compound  space group  system  method  remark  static dielectric constant κ
HfNF  R-3m  -  PBEsol  -  21
K2AuCuS2  C2/m  -  r²SCAN  -  9
BeScAlSe4  I-4  -  PBEsol  -  10
RbLiI2O6  Pm  -  PBEsol  -  6
LN-type ZnSnO3  -  +3% biaxial strain in the (11-20) plane, other dimensions held  PBEsol  doubtful  21
CaCdAsH  P6_3mc  -  GAM  doubtful  23
NaYSeTe  I2_12_12_1  -  r²SCAN  -  10
Mg2BiSbO6  R-3  -  PBEsol+U+D3(BJ)  -  19